crystal; space group; case; method; result; experiment
rhombohedral Bi2Te3; R-3m; -; optB86b-vdW; "density ρ 7.66 g/cm³; energy above the convex hull of competing phases -55 meV atom⁻¹"; density = 7.73 g/cm³ (tetradymite)
C4 Hf1 Nb3; R-3m; -; DFT (r2SCAN); "density ρ 9.10 g/cm³; energy above the convex hull of competing phases 4 meV atom⁻¹; E_coh 7.77 eV per atom; density of states at the Fermi energy 0.32 per eV per atom"; -
Cu2 La1; P6/mmm; -; DFT (r2SCAN); "density ρ 7.13 g/cm³; E_coh 4.10 eV per atom; density of states at the Fermi energy 0.578 per eV per atom"; -
Al2 Cu3 Sc1; P-3m1; -; DFT (r2SCAN); "density ρ 5.56 g/cm³; energy above the convex hull of competing phases 80 meV atom⁻¹; E_coh 4.14 eV per atom; density of states at the Fermi energy 0.38 per eV per atom"; -
Ca1 Mo4 O16 Sm2; C2/c; -; hybrid DFT (HSE06); density ρ 5.08 g/cm³; -
Pd3 Pt2 Sb1; Cmmm; -; DFT (r2SCAN); "density ρ 14.54 g/cm³; energy above the convex hull of competing phases 28 meV atom⁻¹; E_coh 4.62 eV per atom; density of states at the Fermi energy 0.63 per eV per atom"; -
skutterudite IrAs3; -; -; DFT (r2SCAN); "density ρ 8.97 g/cm³; energy above the convex hull of competing phases -79 meV atom⁻¹; E_coh 4.43 eV per atom"; density = 9.12 g/cm³ (skutterudite, 298 K, X-ray density)
Ba7 Cu16 O16 Sc1; I-42m; -; r²SCANh; "density ρ 5.99 g/cm³; energy above the convex hull of competing phases 91 meV atom⁻¹"; -
N4 Y3 Zr1; Cmmm; -; r²SCAN+rVV10; "density ρ 6.25 g/cm³; energy above the convex hull of competing phases 6 meV atom⁻¹; E_coh 6.82 eV per atom; density of states at the Fermi energy 0.15 per eV per atom"; -
ordered In0.75Al0.25P; P-43m; -; r²SCAN+rVV10; "density ρ 4.27 g/cm³; energy above the convex hull of competing phases 9 meV atom⁻¹; E_coh 3.67 eV per atom"; -
BiTa3O9; Pnma; -; DFT (r2SCAN); "density ρ 9.42 g/cm³; energy above the convex hull of competing phases 17 meV atom⁻¹; E_coh 6.75 eV per atom"; -
C3 Hf4 O1; Cmmm; -; r²SCAN+rVV10; "density ρ 13.01 g/cm³; energy above the convex hull of competing phases 21 meV atom⁻¹; E_coh 8.18 eV per atom; density of states at the Fermi energy 0.20 per eV per atom"; -
Ir3 Ni1 Si2; P2_1/m; -; DFT (r2SCAN); "density ρ 14.93 g/cm³; energy above the convex hull of competing phases 59 meV atom⁻¹; E_coh 6.39 eV per atom; density of states at the Fermi energy 0.53 per eV per atom"; -
Ca1 Cu16 Ge8 Hg7 S32; Cm; nonmagnetic calculation; r²SCANh; density ρ 5.28 g/cm³; -
Co2 Hf3 Si3; Cmcm; -; DFT (r2SCAN); "density ρ 10.20 g/cm³; energy above the convex hull of competing phases 11 meV atom⁻¹; E_coh 6.13 eV per atom; density of states at the Fermi energy 0.50 per eV per atom"; -
K2 Se2 Sn1; P2_1/c; -; r²SCAN+rVV10; "density ρ 3.49 g/cm³; energy above the convex hull of competing phases 64 meV atom⁻¹; E_coh 3.18 eV per atom"; -